Computed values

Compound  Space group  Theory  Density [g/cm³]  E$_{compound}$ − E$_{competing}$ phases [meV per atom]  E$_{coh}$ per atom [eV/atom]  DOS(E$_F$) [per eV per atom]
CCoLa$_2$  Immm  DFT-r2SCAN  5.85  5  5.24  0.77